DFT results

(101) surface of α-cristobalite SiO2 with 4.9 Q³ silanols per nm², reaction Zr-O-H* + TiCl4 → Zr-O-TiCl3* + HCl (next cycle's ligand exchange; following O-H* + ZrCl4 → O-ZrCl3* + HCl and then O-ZrCl3* + H2O → O-ZrCl2(OH)* + HCl and then O-ZrCl2(OH)* + H2O → O-ZrCl(OH)2* + HCl and then O-ZrCl(OH)2* + H2O → O-Zr(OH)3* + HCl; the grafted Zr is bonded to one O and one OH of the surface), in-plane supercell area of 1.63 nm² by r²SCAN+rVV10 → highest occupied level of the slab relative to the vacuum level before the reaction -7.67 eV, lowest unoccupied energy level of the starting slab with respect to vacuum -1.26 eV